Calculated properties

* Ba3Ir2O9 (R-3c), (10-14) surface: r²SCAN surface energy 0.67 J/m2
* Sc2Ir3Al (#65), (100) face: PBEsol surface energy 2.21 J/m2